We ran PBE0-D3(BJ)/SMD//B3LYP-D4 on the reaction of Ti(OH)2F–OTi(OH)3 (model compound for TiO2) with HF and the H3O⁺ ion that cleaves the Ti–O linkage in water (reactants plus 3 explicit H2O, preformed etchant complex conc. 1 M, incoming group attaches to the metal first) (remark: this method missed its lab check; includes the metal's uptake of water; the metal may hold too few waters; forms with a further bridge, which can be much lower, were left out) and found that its Gibbs energy of the reactant complex relative to the separated reactants (25 °C) is -3.1 kJ/mol, its Gibbs energy of the first intermediate relative to the separated reactants (with the bond whole and a new group other than water on the metal, 25 °C) is -57.4 kJ/mol, its Gibbs energy of the second transition state relative to the separated reactants (H transfer, 25 °C) is -23.6 kJ/mol, its Gibbs energy of the second intermediate relative to the separated reactants (with the bond whole and a new group other than water on the metal, 25 °C) is -31.0 kJ/mol, its Gibbs energy of the third transition state relative to the separated reactants (Ti-O breaks, 25 °C) is -1.8 kJ/mol and its Gibbs energy of the product complex relative to the separated reactants (25 °C) is -20.4 kJ/mol. We ran ωB97M-V/SMD//B3LYP-D4 on HF-induced splitting of Si(OSiH3)(OH)2-OSiH3 (SiO2 model cluster) at its Si–O bond under aqueous conditions (1 further explicit water, etchant at 1 mol/L, associative path) (remark: this method missed its lab check) and found that its Gibbs energy of the reactant complex relative to the separated reactants (25 °C) is 21.9 kJ/mol, its Gibbs energy of the first transition state relative to the separated reactants (Si-F forms and 2 H transfers, 25 °C) is 77.7 kJ/mol, its Gibbs energy of the first intermediate relative to the separated reactants (adduct, 25 °C) is 23.8 kJ/mol, its Gibbs energy of the second transition state relative to the separated reactants (2 H transfers, 25 °C) is 68.2 kJ/mol, its Gibbs energy of the second intermediate relative to the separated reactants (adduct, 25 °C) is 39.6 kJ/mol and its Gibbs energy of the product complex relative to the separated reactants (25 °C) is 11.9 kJ/mol.